Simulation summary

Q: What does r2SCAN meta-GGA give for Tm5Ir4Ge10 (P4/mbm) (remark: 4f moments left out)?
A: The net magnetic moment is 0.00 μB per atom.

Task: estimate the HSE06 hybrid DFT result for triclinic Ga$_{2}$ZnGeN$_{4}$ (P1).
Answer: net magnetic moment 0.00 μB per atom

Task: estimate the r2SCAN meta-GGA result for orthorhombic Ir$_{3}$NiLa$_{4}$ (Pmm2).
Answer: bulk modulus 80 GPa

Q: What does r2SCAN meta-GGA give for tetragonal RhCaH$_{2}$ (P4/mmm)?
A: The bulk modulus is 93 GPa.

Task: estimate the r2SCAN+rVV10 result for monoclinic C$_{6}$H$_{6}$ON$_{2}$S$_{2}$ (P2$_{1}$/c).
Answer: shear modulus 4 GPa and Young's modulus 12 GPa

Task: estimate the r2SCAN meta-GGA result for Cu3Ag (P4/nmm).
Answer: formation energy 0.06 eV per atom

Q: What does r2SCAN+rVV10 give for trigonal Li$_{2}$TeCl$_{6}$ (P$\bar{3}$1m)?
A: The calculated band gap is 2.92 eV.

Q: What does DD-RSH-CAM with spin-orbit coupling give for InSeS (P21/c)?
A: The calculated excess of the least direct gap over the band gap by DD-RSH-CAM is 0.35 eV.